W3Mo2 (C2/m) (+0.8% biaxial strain in the (001) plane) was studied in DFT-r2SCAN, where its average volume per atom equals 16.0 Å3/atom.

WMoS3Te (P3m1) was studied in PET-OMAD-S+D3(BJ) (machine-learned potential), where its average volume per atom equals 17.9 Å3/atom.

Sc4YN5 (R-3m) was studied in DFT-PBEsol, where its average volume per atom equals 11.8 Å3/atom.

Within PET-OMat-S (machine-learned potential), Sn5Se4Te (C2/m) is found to have an average volume per atom of 28.7 Å3/atom.

Within DFT-r2SCAN, YSc2In2N5 (Amm2) is found to have an average volume per atom of 12.7 Å3/atom.

SrSn2Si2 (P-3m1) was studied in DFT-PBE, where its average volume per atom equals 27.4 Å3/atom.

TiPdPt2Si3Ge (Pm) (-2.25% uniaxial strain along [001]) was studied in PET-OMat-S (machine-learned potential), where its average volume per atom equals 15.8 Å3/atom.

Within MACE-MPA-0+D3(BJ) (machine-learned potential), Pb2ZrGeO6 (Pmm2) is found to have an average volume per atom of 14.1 Å3/atom.